Computed values

At the ωB97M-V without VV10//ωB97X-D3(BJ) level, gaseous SOF4 (name: thionyl tetrafluoride) (remark: not checked against measurements) shows a mean static electronic polarisability of 4.49 Å³.